(001) Ni2CuB surface (#12), without spin polarization / DFT-r2SCAN / surface energy per unit area: 1.91 J m-2
BaCu8P4 (I4/m), gap: HSE06 / r²SCAN, with independent particles / thickness needed to block 193 nm light to OD 3: 67 nm / n_film(193 nm): 1.74 / extinction coefficient k of the film at 193 nm: 1.61
Al2Si2O7 (#15) / r²SCAN+U / theoretical density: 3.19 g/cm³ / energy above the convex hull of competing phases: 8 meV per atom; vs experiment: Al2Si2O7 (metakaolinite): density 2.6 g/cm³ (298 K)
Ga7Ge2 (#162) / Meep, on r²SCAN / WGP extinction ratio at 248 nm: 20.4 dB / TM transmittance of the wire-grid polarizer at 248 nm: 74 %
Nb3Al2 (#127) / DFT-r2SCAN / incompressibility: 166 GPa
NaGaTe2 (I4/mcm) / MPB, on r²SCAN+rVV10 with the gap of HSE06 (remark: the shortest wavelength that was tried) / minimum wavelength for anomalous GVD in a waveguide: 1595 nm
Li4Al3Cr3Sb2O16 (Cm) / HSE06, on the structure from r²SCAN+U, of the electrons alone, at long wavelengths / Δn: 0.058 / RI: 1.900
Cd4TeSe3 (I-42m) / DFT-HSE06 / calculated minimum direct energy gap: 1.47 eV
Ta2Pd (#69) / DFT-r2SCAN / incompressibility: 213 GPa
half-Heusler MgNiSb (#216) / DFT-r2SCAN / current spin polarization (I_maj − I_min)/(I_maj + I_min): 0.00 % / smallest principal plasma frequency: 5.93 eV / highest Drude plasma frequency along any direction: 5.93 eV / ρ × λ: 10.4 10⁻¹⁶ Ω m² / ρ × λ (best axis): 10.4 10⁻¹⁶ Ω m² / ρ × λ (worst-case axis): 10.4 10⁻¹⁶ Ω m²
(201) Sb3Se2 surface (#12) / r²SCAN+rVV10 / surface energy per unit area: 0.32 J m-2
CaMgZnP2 (#156) / TASK / excess of the minimum direct energy gap over E_g (DFT, TASK functional): 0.45 eV
SrPtCd (Pnma) / DFT-r2SCAN / current spin polarization (I_maj − I_min)/(I_maj + I_min): 0.00 % / smallest principal plasma frequency: 3.77 eV / highest Drude plasma frequency along any direction: 4.29 eV / ρ × λ: 21.3 10⁻¹⁶ Ω m² / ρ × λ (best axis): 18.8 10⁻¹⁶ Ω m² / ρ × λ (worst-case axis): 24.3 10⁻¹⁶ Ω m²
Lu3Pd4 (#148) / DFT-r2SCAN / volume per atom: 19.3 Å³ per atom
ZnAlSbTe (Pmn21) / DFT-HSE06 / magnetic moment per atom: 0.00 μ_B/atom
LuZnGaO4 (#160) / r²SCANh, of the electrons alone, at long wavelengths / Δn: 0.017 / RI: 1.931